{"compound": "SiH3OC(CH3)(CHC(CH3)(O)) adsorbed on Ni/Si-terminated NiSi(010) (axes b < a < c)", "method": "rev-vdW-DF2", "remark": "this method missed its lab check on binding energies; a lower, chelated state may have been missed", "harmonic free energy of adsorption at 10 Pa and 200 °C [eV]": -1.47, "harmonic free energy of adsorption at 10 Pa and 300 °C [eV]": -1.11, "harmonic free energy of adsorption at 10 Pa and 400 °C [eV]": -0.76}
{"compound": "AlN", "system": "Hf_Al–Zr_Al pair, charge 0, spin 1, about Cs symmetry, nucleus: Zr with 5 N at 2.09 to 2.79 Å, part of the defect and with the most spin", "method": "r2SCAN on HSE06 geometries", "remark": "the ground state is unsure", "local spin population from Voronoi analysis [electrons]": 0.747}
{"compound": "the reactant complex of the gas-phase protolysis Rh(NH2)Cl2 + NH3 → Rh(NH2)2Cl + HCl", "system": "triplet", "method": "ωB97X-D3(BJ)", "S − S(separated reactants) at 298 K and 1 bar [J/(mol K)]": -146.2, "Hirshfeld fragment charge (first reactant) [e]": -0.24, "total spin population on the atoms of the first reactant": 1.99}
{"compound": "reaction Ru(acac)2(CO)2* + O* → Ru(CH3C(O)CHC(CH2)O)(acac)(CO)2* + OH* on Ru(10-11)", "system": "acac: acetylacetonate", "method": "rev-vdW-DF2", "remark": "this method missed its lab check", "E_act vs. separately adsorbed reactants [eV]": 1.19}
{"compound": "wurtzite GaN", "space_group": "P63mc", "system": "Mn on Ga's site next to O on N's site, charge +1, spin 2, about Cs symmetry, nucleus: Ga with 4 N at 1.94 to 1.97 Å, 3.18 Å from the atom with the most spin, mean of 2 alike", "method": "r2SCAN on HSE06 geometries", "⁶⁹Ga quadrupolar coupling constant C_Q [MHz]": 7.75, "local spin population from Voronoi analysis [electrons]": 0.011}
{"compound": "In/Gd co-substituted AlN in the layered hexagonal phase, kept flat, with cation-site fractions of 4.17% and 4.17%, respectively", "system": "fully relaxed Al₄₄In₂Gd₂N₄₈ supercell, one special quasi-random structure", "method": "DFT (PBEsol)", "remark": "not checked against measurements", "lattice constant a [angstrom]": 3.350, "c [angstrom]": 4.246}
{"compound": "rutile (TiO₂)", "system": "Ag_Ti center, charge -3, atom: O with 2 Ti at 1.82 to 1.85 Å and 1 Ag at 2.27 Å, 2.3 Å from the defect", "method": "PBEsol ΔSCF on r2SCAN geometries", "remark": "such values missed their lab check", "O 1s core-level shift (CLS) referenced to the ideal bulk crystal [eV]": -0.21}
{"compound": "amorphous multicomponent oxide with In, Ga and Zn cations in a mole ratio of 2:1:3", "system": "O atom (bonded to 2 In, 1 Ga and 1 Zn at 1.89 to 2.30 Å), quenched structure 7, no defects", "method": "LAK on r2SCAN geometries", "remark": "such values missed their lab check; a learned potential made the glass; the sign means little, as η is near 1", "C_Q(¹⁷O) [MHz]": -1.17}
{"compound": "amorphous oxide of In and Zn in the atomic ratio 1:5", "system": "O atom (bonded to 1 In and 3 Zn; 3.01 Å from the defect) at an O vacancy (charge 0; the missing O was bonded to 2 In and 2 Zn; nearest metals In at 1.5 Å, Zn at 2.0 Å, In at 2.5 Å, Zn at 2.5 Å and Zn at 3.3 Å)", "method": "r2SCAN meta-GGA", "remark": "such values missed their lab check; a learned potential made the glass; includes a lasting rearrangement of the glass", "C_Q(¹⁷O) [MHz]": -2.20, "η (EFG)": 0.60}
{"compound": "NbOI₂-type monolayer NbOI₂", "system": "biaxially strained by +1%, configuration with antiparallel metal shifts within the cell, polar-structure cell", "method": "r2SCAN+rVV10", "remark": "not checked against measurements", "total energy minus that of the polar form [meV per 8-atom cell]": 6.45}
{"compound": "elementary step Si₂H₆_ad → 2 SiH₃_ad on Ir(111) with a Cl precoverage of 7.8 × 10¹⁴ atoms/cm²", "system": "surface cell area 1.03 nm²", "method": "RPBE//rev-vdW-DF2", "remark": "not checked against measurements; the layer rearranges into a higher form than its reference, and a lower one may exist; a pose with a barely broken bond is lower; an adsorbed state may be short-lived; it may split as it lands; a bond is so stretched that an adsorbate may be little more than its pieces; the search may have missed a lower arrangement of the layer", "Δ_rE for separately adsorbed species [eV]": -1.62}
{"compound": "Mo₃Si", "space_group": "Pm3̄n", "system": "vacancy-mediated migration of W, at a Mo lattice site with a paired Mo vacancy, rich limits bounded by the pure elements or by spontaneously forming vacancies, no competing compounds included", "method": "r2SCAN meta-GGA", "remark": "this method missed its lab check; an upper bound; diffusion in real samples may be far faster", "Q with thermal equilibrium vacancies (Mo-rich limit) [eV]": 5.48, "Q with thermal equilibrium vacancies (Si-rich limit) [eV]": 5.04}
{"compound": "SiH₂Cl₂* → SiH₂Cl* + Cl* on the Ni-terminated (100) surface of δ-Ni₂Si (b < a < c setting) with 2.9 PF₃/nm² preadsorbed", "system": "surface cell area 1.05 nm²", "method": "rev-vdW-DF2", "remark": "the layer rearranges into a higher form than its reference, and a lower one may exist; the barrier may be too low, as DFT didn't follow the whole path", "TS Si···Cl distance (bond cleavage) [angstrom]": 3.33, "modulus of the imaginary harmonic frequency of the transition structure on a rigid slab [cm⁻¹]": 61, "net adsorbate charge at the transition state from Bader analysis [e]": -0.17, "zero-point energy contribution to the forward activation barrier [eV]": -0.03}
{"compound": "bare monoclinic HfO2(001)", "system": "ordered monolayer of the thiol C6H5F9S (R-SH → RS* + H*, R = 1H,1H,2H,2H-perfluorohexyl, H* on a surface anion), 3.79 molecules per nm², 1 per cell", "method": "rev-vdW-DF2", "remark": "this kind of calculation missed its lab check", "d_SAM (top uncoated-surface atom to top adsorbate atom, excl. H) [angstrom]": 8.6}
{"compound": "amorphous multicomponent oxide with In, Ga and Zn cations in a mole ratio of 1:2:1", "system": "O atom (bonded to 2 Ga and 1 Zn at 1.84 to 1.93 Å), quenched structure 5, no defects", "method": "LAK on r2SCAN geometries", "remark": "such values missed their lab check; a learned potential made the glass", "C_Q(¹⁷O) [MHz]": 5.87}
{"compound": "amorphous multicomponent oxide with In, Ga and Zn cations in a mole ratio of 3:1:2", "system": "O atom (neighbours Ga at 1.86 Å (which has 4 O), In at 2.08 Å (6 O), In at 2.20 Å (6 O); 2.85 Å from the defect) at an O vacancy holding one H (charge -1; as H on metal; the missing O was bonded to 1 In, 1 Ga and 2 Zn; nearest metals Ga at 2.0 Å, Zn at 2.1 Å, Zn at 2.1 Å, In at 2.5 Å and Ga at 3.3 Å)", "method": "LAK on r2SCAN geometries", "remark": "such values missed their lab check; a learned potential made the glass; it may ionize in a larger cell; metals trap two of the electrons, and in HSE06 such forms are almost never as stable as charge +1", "C_Q(¹⁷O) [MHz]": -4.15, "η (EFG)": 0.64}